DFT results

At the GGA-PBEsol level, Nb6MoZn in I4/mmm shows a B<sub>0</sub> of 186 GPa.

According to r²SCAN, YGaO<sub>3</sub> (yttrium gallium oxide) in No. 167 (using the LaGaO<sub>3</sub> cell parameters) has an average nearest-neighbor distance of 2.061 Å and an avg. NN distance at the Y site (3 neighbors) of 2.242 Å.

According to r²SCAN, MgHg<sub>4</sub>STe<sub>4</sub> in No. 44 (uniaxial strain ∥ [001]: -3%) has a unit-cell parameter a of 4.603 Å, a unit cell dimension b of 4.630 Å, a lattice constant c of 30.58 Å, a crystal density of 6.978 g/cm³, an average nearest-neighbor distance of 2.737 Å and a minimum distance from Hg to its nearest neighbors of 2.654 Å.

At the WC level, hexagonal nickel nitride shows a density of states within about 0.2 eV of the Fermi energy of 0.610 states/eV per atom.

According to vdW-DF-C09, Ti<sub>4</sub>NbMo<sub>3</sub>C<sub>4</sub> (titanium niobium molybdenum carbide) in No. 160 has a density of states within about 0.4 eV of the Fermi energy of 0.805 states/eV per atom.

According to GGA-PBEsol, intermetallic Ta<sub>2</sub>NbMo<sub>3</sub> in No. 166 has a mean atomic volume of 17.0 A^3/atom.

According to GW (G0W0 from PBEsol), SnGeTiO6 in P312 (on the lattice of SnGeSiO6) has a theoretical bandgap energy of 5.04 eV.

At the LAK level, intermetallic HfPt<sub>2</sub>Cu in No. 123 (remark: doubtful: it includes the strain energy of another functional's geometry) shows a formation enthalpy of -0.79 eV per atom.

According to SevenNet-l3i5 (machine-learned potential), ScCuSnS<sub>3</sub> (scandium copper tin sulfide) in No. 11 has a formation enthalpy of -0.98 eV per atom.

According to r²SCAN, Zr3HfAl8 in P3m1 has a mean atomic volume of 17.5 A^3/atom.

According to BLYP, In<sub>4</sub>AlP<sub>4</sub>Sb in No. 44 (uniaxial strain ∥ [010]: +1.5%) has a mean atomic volume of 28.7 A^3/atom.

According to SevenNet-l3i5 (machine-learned potential), intermetallic SrLuZn<sub>2</sub>Ga<sub>2</sub> in No. 164 (remark: without LO-TO splitting) has a highest phonon wavenumber at q = 0 (without LO–TO splitting) of 192 cm-1.

At the GGA-PBEsol level, Ac4N2Se2O in Cm shows a formation enthalpy of -1.92 eV per atom.

According to r²SCAN, ordered Cd<sub>0.6</sub>Hg<sub>0.4</sub>Se in No. 160 (remark: without LO-TO splitting) has a highest phonon wavenumber at q = 0 (without LO–TO splitting) of 192 cm-1.

At the MACE-MPA-0 (machine-learned potential) level, SnPAsO<sub>6</sub> in No. 149 (remark: without LO-TO splitting) shows a highest phonon wavenumber at q = 0 (without LO–TO splitting) of 724 cm-1.

According to LDA, HfTi<sub>5</sub>C<sub>3</sub>N<sub>3</sub> in No. 99 has a formation enthalpy of -1.55 eV per atom.

According to PBEsol+U, 2H-YCuO<sub>2</sub> in No. 194 (uniaxially strained by +1.6% along [0001], zero transverse strain) has a strain-induced change in total energy of 2.947 meV/atom and a uniaxial stress (tension positive) of 4.312 GPa.

According to r2SCAN-L, Mg<sub>3</sub>PtZn<sub>3</sub>Ge<sub>2</sub> (magnesium platinum zinc germanide) in No. 189 has a density of states within about 0.2 eV of the Fermi energy of 0.275 states/eV per atom.

At the r²SCAN level, Ca<sub>2</sub>AlSi (calcium aluminum silicide) in No. 38 shows a crystal density of 2.158 g/cm³, an average nearest-neighbor distance of 2.853 Å, a unit-cell parameter a of 4.130 Å, a unit cell dimension b of 4.501 Å, a lattice constant c of 11.20 Å and an avg. NN distance at the Al site (2 neighbors) of 2.536 Å.

At the r2SCAN+D3(BJ) level, AsCl<sub>2</sub>Br in No. 1 (at a pressure of 4 GPa) shows a theoretical direct band gap of 2.062 eV.

At the GGA-PBEsol level, Ag<sub>2</sub>HgSiSTe<sub>3</sub> in No. 8 shows an average electron effective mass of 0.09 m_e.

At the r²SCAN level, VSi (vanadium silicide) in No. 62 (using the TiSi cell parameters) shows a density of states within about 0.2 eV of the Fermi energy of 0.858 states/eV per atom.

At the r2SCAN+D3(BJ)-ATM level, Sb<sub>2</sub>Se<sub>2</sub>BrCl in No. 8 shows a formation enthalpy of -0.57 eV per atom.

According to GGA-PBEsol, Ba<sub>2</sub>V<sub>3</sub>O<sub>9</sub> (barium vanadium oxide) in No. 4 (+1% (001) biaxial strain) has a lowest ω<sub>opt</sub>(Γ) (< 0 if imaginary) of 49.36 cm-1.